Calculated properties

sulvanite-type Cu3TaTe4, temperature: 300 by GGA-PBEsol → phonon contribution to the thermal conductivity along c at room temperature (Peierls–Boltzmann equation, GGA-PBEsol) 4.82 W/(m K)
BaCo2Al9 (space group P6/mmm) by r²SCAN → bulk elastic modulus 90 GPa
ordered LiMg0.5Zn0.5Ti6N8 (space group P4/mmm) by r²SCAN → width of the photon-energy range with indefinite permittivity 0.00 eV, C* 12, L* 63, CIELAB a* -6, b* component in CIE L*a*b* color space -10, minimum principal-axis plasma energy ħω_p,min 4.71 eV
ordered Ga0.5Al1.5O3 (space group Cm), temperature: 300, grain: 20 by Boltzmann equation in r2SCAN → BTE-calculated mean phonon thermal conductivity κ_ph at room temperature using the r²SCAN functional 21.90 W/(m K), smallest eigenvalue of the κ_L tensor at room temperature (r2SCAN-BTE) 16.13 W/(m K), max/min LTC anisotropy at room temperature (DFT-r2SCAN + BTE) 1.81, mean phonon Γ/ω at room temperature (r2SCAN BTE) 0.98 %, ratio of coherence conductivity κ_c to total lattice thermal conductivity κ_L at room temperature (BTE with the r2SCAN functional) 1.66 %, direction-averaged κ_L (r2SCAN, 300 K, 20 nm grains) 7.5 W/(m K)